formula  space group  system  theory  remark  result  measured
antimony pentaselenide  No. 43  -  DFT-HSE06  -  computed least direct gap 1.62 eV  -
Zr$_2$Se$_3$S$_3$  No. 6  -  diffusion Monte Carlo on cohesion (with LDA's fixed nodes)  -  cohesive energy by diffusion Monte Carlo 4.888 eV per atom  -
ScTi$_3$N$_4$  No. 12  double counting: following, bands: r2scan, kelvin: 600  r2SCAN+DMFT at 600 K  -  magnetic ions' share of the states at the poorer edge of the gap by DMFT, taken as 0 if there is no gap or a wide band sets it 0.00 %  -
trititanium aluminide(30$\bar{3}$1) slab  No. 194  -  DFT-r2SCAN  -  work function 3.9 eV  -
SrCo2GeN  Cmcm  -  r2SCAN+DMFT at 600 K with a fixed double counting  -  magnetic ions' share of the states at the poorer edge of the gap by DMFT, taken as 0 if there is no gap or a wide band sets it 0.00 %  -
Bi3Ru3O11  Pn-3  (100) surface  DFT-r2SCAN  perhaps lowered by a distortion  surface energy 0.9 J/m²  -
Ti$_3$Tc$_2$Al  No. 123  -  DFT-r2SCAN  -  bulk modulus 168 GPa  -
Sr$_6$BiO$_8$  No. 225  -  DFT-r2SCAN  -  volume 18 Å³ per atom  -
CoIn$_4$  No. 229  -  DFT-r2SCAN  -  density 7.50 g/cm³; energy above competing phases 16 meV/atom; cohesive energy 2.86 eV/atom; states at Fermi level 0.48 per eV per atom  -
Pb$_4$Bi$_2$Te$_7$  No. 166  -  DFT-HSE06  -  computed band gap 1.1 eV  -
K$_2$Na$_4$Zn$_2$O$_5$  No. 136  -  r2SCAN+rVV10  -  net moment 0.0 μB per atom  -
Li$_4$AgF$_5$  No. 12  -  DFT-r2SCAN  -  energy of formation -2.7 eV per atom  -
B1 lead sulfide  -  -  DFT-r2SCAN  -  net moment 0.0 μB per atom  -
CaMg$_2$P$_2$  No. 164  -  DFT-HSE06  -  computed least direct gap 3.20 eV  -
LaAg$_2$GaGe(103) slab  No. 129  -  DFT-r2SCAN  -  surface energy 1.0 J/m²  -
LiSrGe2  Pnma  (001) surface  DFT-r2SCAN  -  work function 2.9 eV  -
AuBe5-type ZrNi$_5$  No. 216  -  DFT-r2SCAN  -  density 8.70 g/cm³; energy above competing phases 0 meV/atom; cohesive energy 5.11 eV/atom; states at Fermi level 0.67 per eV per atom  -
Cr2Ir2C  R-3m  -  DFT-PBEsol  -  net moment 0.0 μB per atom  -
CaIrSi2  Cmcm  -  DFT-r2SCAN  -  density 6.56 g/cm³; energy above competing phases 19 meV/atom; cohesive energy 5.43 eV/atom; states at Fermi level 0.39 per eV per atom  -
K$_2$CuAs  No. 63  -  a learned potential, harmonic, on a structure that the potential relaxed and DFT didn't  -  lowest optical phonon at Γ (negative if imaginary) by a learned potential 72 cm⁻¹; highest phonon at Γ without the LO shift by a learned potential 276 cm⁻¹; lowest phonon among the waves that double the cell (negative if imaginary) by a learned potential 39 cm⁻¹; most imaginary phonon (negative, or 0 if there is none) by a learned potential 0 cm⁻¹; top of the phonon spectrum by a learned potential 285 cm⁻¹; mean phonon frequency by a learned potential 120 cm⁻¹  -
La2NiGa  Amm2  -  r2SCAN+rVV10  -  energy of formation -0.4 eV per atom  -
NaNb6Se8  P-3  -  r2SCAN+DMFT at 600 K with a fixed double counting, paramagnetic  -  paramagnet's gap by DMFT 0.0 eV; mass enhancement by DMFT 1.09; instantaneous local moment by DMFT 1.626 μB; lasting local moment by DMFT 0.00 μB  -
platinum diarsenide(100) slab  No. 15  -  DFT-r2SCAN  -  surface energy 0.8 J/m²  -
tetragonal Fe2B  I4/mcm  -  DFT-r2SCAN  -  density 7.42 g/cm³; energy above competing phases -28 meV/atom; cohesive energy 5.41 eV/atom; states at Fermi level 0.51 per eV per atom  density 7.34 g/cm³ (tetragonal, theoretical density)